Compound & Space group & Case & experiment & Theory & Longitudinal acoustic velocity (polycrystalline average) [km/s] & Transverse sound velocity v$_t$ of the polycrystalline aggregate [km/s] & Θ$_D$ (elastic) [K] \\
\hline
LiGa$_3$ & Pm-3m, No. 221 & - & - & PET-OMAD-S (machine-learned potential) & 3.924 & 1.708 & 228.6 \\
WRuSi & F-43m & - & - & DFT (PBEsol) & 5.738 & 2.813 & 373.2 \\
palladium diantimonide & Pa-3, No. 205 & - & - & PET-OMAD-S (machine-learned potential) & 4.041 & 1.993 & 235.9 \\
beta-mercury(II) sulfide & F-43m, No. 216 & - & HgS (cinnabar, P3121): longitudinal speed of sound = 2.4 km/s, transverse speed of sound = 1.27 km/s; HgS (phase not stated): Debye temperature = 152 K (calorimetric, extrapolated to 0 K) & PET-OMAD-S (machine-learned potential) & 3.174 & 1.346 & 154.3 \\
rock-salt PbTe & Fm-3m & - & longitudinal speed of sound = 2900 m/s, or 2.9 km/s (NaCl type), transverse speed of sound = 1.6 km/s (NaCl type), Debye temperature = 130 K (rock salt, 300 K) & DFT (PBEsol) & 3.124 & 1.806 & 185.3 \\
aluminium & - & at p = 3 GPa & Al (Fm-3m) at ambient pressure: longitudinal speed of sound = 6420 m/s (298 K, rolled), transverse speed of sound = 3.13 km/s (polycrystal, commercial purity foil, ultrasonic velocity), Debye temperature = 375 K & PET-OMAD-S (machine-learned potential) & 7.162 & 3.834 & 510.3 \\
OsAl2 & I4/mmm & -0.5% biaxial strain in the (110) plane & - & DFT (PBEsol) & 6.458 & 3.945 & 542.6 \\
D03 Ta3W & Fm-3m & - & - & DFT (PBEsol) & 4.364 & 2.080 & 270.5 \\
metallic silver & - & at p = 3 GPa & Ag (Fm-3m) at ambient pressure: longitudinal speed of sound = 3.6 km/s (isotropic), transverse speed of sound = 1.61 km/s (isotropic), Debye temperature = 220 K (approximate, rounded value) & PET-OMAD-S (machine-learned potential) & 4.191 & 2.022 & 267.4 \\
ZrSc$_2$B$_6$ & R-3m, No. 166 & - & - & DFT (PBEsol) & 10.57 & 6.943 & 1053 \\
B20 cobalt monosilicide & P2$_1$3, No. 198 & at p = 1.5 GPa & CoSi (P213) at ambient pressure: Debye temperature = 510 K (calorimetric) & PET-OMAD-S (machine-learned potential) & 7.578 & 4.214 & 638.8 \\
zinc monoxide & - & (0001) biaxial strain, ε = -1% & unstrained ZnO (P63mc): longitudinal speed of sound = 6.33 km/s, transverse speed of sound = 2945 m/s, or 2.945 km/s (single crystal, thickness shear mode), Debye temperature = 416 K & DFT (PBEsol) & 5.944 & 2.582 & 382.8 \\